When orthorhombic La2InGe (space group Amm2) is calculated with DFT-r2SCAN, the density of states within about 0.2 eV of the Fermi level is 0.941 states/eV per atom, the mean Fermi velocity is 2.384 10⁵ m/s, the Drude plasma energy (mean over directions) is 2.616 eV and the resistivity times mean free path, ρλ (mean over directions) is 20.91 10⁻¹⁶ Ω m². We ran DFT-r2SCAN on tetragonal Hf2Co (space group I4/mcm) and found that its density of states within about 0.2 eV of the Fermi level is 0.945 states/eV per atom. When WC-type ZrTe ((10-10) biaxial strain, ε = +2.4%) is calculated with DFT-r2SCAN, the density of states within about 0.2 eV of the Fermi level is 0.129 states/eV per atom, the energy relative to the unstrained cell is 14.99 meV/atom and the mean in-plane stress, positive in tension is 4.144 GPa. We ran DFT-HSE06 on tetragonal Ba4SnP (space group P4/mmm) and found that its density of states within about 0.2 eV of the Fermi level is 0.510 states/eV per atom.